DFT results

| crystal | case | theory | remark | result |
|---|---|---|---|---|
| amorphous SiO2 with 4.1 OH per nm² | reaction O-H* + MoO2Cl2 → O-MoO2Cl* + HCl at a full inhibitor layer of ethanol (bound by EtOH + OH* → C2H5O* + H2O; 3.4 per nm²), less one molecule per cell,, 1.45 nm² cell, gas at 10 Pa | transition-state theory on HSE06-D3(BJ)//r2SCAN+rVV10 | not checked against measurements; one patch of a glass that a learned potential made; the slab has a lower form; with estimated vibrations | log10(r_net / s⁻¹) per site at 250 °C, competing reactions neglected 0.0; log10(r_net / s⁻¹) per site at 400 °C, competing reactions neglected -0.1; log10(r_net / s⁻¹) per site at 550 °C, competing reactions neglected -0.1 |
| clean W(110) surface | reaction HfCp(NMe2)3 → Hf(C5H5)(NMe2)2* + NMe2* (HfCp(NMe2)3 = (cyclopentadienyl)tris(dimethylamido)hafnium) at a full inhibitor layer of octylphosphonic acid (bound by OctPO3H2 → PC8H18O3* + ½ H2; 5.4 per nm²), less one molecule per cell,, A = 1.48 nm², P = 10 Pa | transition-state theory on r2SCAN+rVV10 | not checked against measurements; a surface atom is drawn up, over an unknown barrier; from a constrained structure, not a true saddle; the final products' energy is unknown; the inhibitors move aside, over an unknown barrier; the reference layer relaxed to a lower form; with estimated vibrations | log10(r_net / s⁻¹) per site at 150 °C, competing reactions neglected -110.6; log10(r_net / s⁻¹) per site at 250 °C, competing reactions neglected -90.8; log10(r_net / s⁻¹) per site at 350 °C, competing reactions neglected -77.4 |
| a-Si3N4 surface bearing 4.3 NH2 groups and 4.3 NH groups per nm² | reaction N-H* + Mo(NtBu)2(NMe2)2 → N-Mo(NtBu)2(NMe2)* + HNMe2 (Mo(NtBu)2(NMe2)2 = bis(tert-butylimido)bis(dimethylamido)molybdenum) at a full inhibitor layer of acetic acid (bound by AcOH + NH2* → C2H3O2* + NH3; 4.3 per nm²), A = 1.16 nm², P = 10 Pa | transition-state theory on HSE06-D3(BJ)//r2SCAN+rVV10 | not checked against measurements; an unconfirmed saddle; crowded by its periodic images; its edge-sharing tetrahedra may be unusually reactive; one patch of a glass that a learned potential made; the slab has a lower form; with estimated vibrations | log10(r_net / s⁻¹) per site at 150 °C, competing reactions neglected -22.4; log10(r_net / s⁻¹) per site at 250 °C, competing reactions neglected -19.2; log10(r_net / s⁻¹) per site at 350 °C, competing reactions neglected -16.9 |
| amorphous Al2O3 surface with an OH density of 7.2 nm⁻² | reaction [C6H6N]* + W(CO)6 → [C6H6N]W(CO)5* + CO at a full inhibitor layer of aniline (bound by aniline + OH* → C6H6N* + H2O; 4.5 per nm²), A = 1.11 nm², P = 10 Pa | transition-state theory on HSE06-D3(BJ)//r2SCAN+rVV10 | not checked against measurements; a structure isn't fully relaxed; from a constrained structure, not a true saddle; one patch of a glass that a learned potential made; the final products' energy is unknown; the slab has a lower form; with estimated vibrations | log10(r_net / s⁻¹) per site at 150 °C, competing reactions neglected -57.2; log10(r_net / s⁻¹) per site at 250 °C, competing reactions neglected -46.4; log10(r_net / s⁻¹) per site at 350 °C, competing reactions neglected -39.0 |